DFT results

GaN (gallium nitride) [R-3m]
functional: GGA-PBEsol
highest Γ-point phonon frequency of the simulation cell: 861.4 cm^-1

Si3Ge2C7 [Cm]
functional: PET-MAD-S 1.6 (machine-learned potential)
highest Γ-point phonon frequency of the simulation cell: 1524 cm^-1

ordered Sn0.25Si0.25Ge0.5 [Cm]
functional: GFN1-xTB (tight binding)
highest Γ-point phonon frequency of the simulation cell: 357.1 cm^-1
mixing enthalpy with respect to P63mc SiGe and P63mc SnGe: -46.79 meV per atom

SnPbSe2 [P4/mmm]
functional: r²SCAN+SOC
highest Γ-point phonon frequency of the simulation cell: 86.56 cm^-1

CsKAgBiI2Br4 [I-4m2]
functional: PET-OMAD-S (machine-learned potential)
highest Γ-point phonon frequency of the simulation cell: 164.2 cm^-1

Co3InN [Pm-3m]
functional: SevenNet-l3i5 (machine-learned potential)
highest Γ-point phonon frequency of the simulation cell: 512.7 cm^-1

SnZrS2Se2, sheet
functional: r²SCAN
highest Γ-point phonon frequency of the simulation cell: 321.1 cm^-1

ordered Mg0.25Zn0.5Hg0.25Se [Pmm2]
functional: r²SCAN
highest Γ-point phonon frequency of the simulation cell: 308.7 cm^-1

ordered PbTe0.25Se0.75 [Pm-3m]
functional: GFN1-xTB (tight binding)
highest Γ-point phonon frequency of the simulation cell: 111.1 cm^-1
mixing enthalpy with respect to Fm-3m PbSe and Fm-3m PbTe: 33.23 meV per atom

ordered KTa0.5Nb0.5O3 [Imm2]
functional: PET-MAD-S 1.6 (machine-learned potential)
highest Γ-point phonon frequency of the simulation cell: 867.0 cm^-1
mixing enthalpy with respect to Amm2 KNbO3 and Amm2 KTaO3: 3.359 meV per atom

ordered PtSe0.5S1.5, 2D form
functional: GGA-PBE
highest Γ-point phonon frequency of the simulation cell: 333.4 cm^-1

Cd3Hg3S3Te2Se [P31m]
functional: GGA-PBE
highest Γ-point phonon frequency of the simulation cell: 234.8 cm^-1
mixing enthalpy with respect to P3m1 CdHgSSe and P3m1 CdHgSTe: -0.440 meV per atom

Sc4In2AlGaN8 [Fmm2]
functional: MACE-MPA-0 (machine-learned potential)
highest Γ-point phonon frequency of the simulation cell: 601.7 cm^-1
mixing enthalpy with respect to Pmm2 Sc2InAlN4 and Pmm2 Sc2InGaN4: -1.293 meV per atom

AgW3 [Fm-3m]
functional: EAM (force field)
highest Γ-point phonon frequency of the simulation cell: 193.9 cm^-1

CuAu-I-type GaSb0.5As0.5
functional: GGA-PBE
highest Γ-point phonon frequency of the simulation cell: 229.0 cm^-1
mixing enthalpy with respect to F-43m GaSb and F-43m GaAs: 30.54 meV per atom

ordered GaSe0.5S0.5, 2D form
functional: MACE-MPA-0 (machine-learned potential)
highest Γ-point phonon frequency of the simulation cell: 300.4 cm^-1

Ga6Te3SeS2, 2D form
functional: GGA-PBE
highest Γ-point phonon frequency of the simulation cell: 296.9 cm^-1

Mg3ZnSeS3 [Amm2]
functional: GGA-PBEsol
highest Γ-point phonon frequency of the simulation cell: 344.5 cm^-1

B1 strontium sulfide
functional: r²SCAN
highest Γ-point phonon frequency of the simulation cell: 222.9 cm^-1

ordered InP0.5Sb0.5 [Pmn21]
functional: GGA-PBE
highest Γ-point phonon frequency of the simulation cell: 291.7 cm^-1

TiO2 (titanium dioxide) [P3121]
functional: DFT-LDA
highest Γ-point phonon frequency of the simulation cell: 1009 cm^-1

ordered In0.5Al0.5P [P3m1]
functional: DFT-LDA
highest Γ-point phonon frequency of the simulation cell: 419.4 cm^-1

Cd2TeSe [P-4m2]
functional: PW91
highest Γ-point phonon frequency of the simulation cell: 161.8 cm^-1

Ac4O4Br3Cl [I4mm]
functional: MACE-MPA-0+D3(BJ) (machine-learned potential)
highest Γ-point phonon frequency of the simulation cell: 485.6 cm^-1
mixing enthalpy with respect to P4/nmm AcOCl and P4/nmm AcOBr: 5.01 meV per atom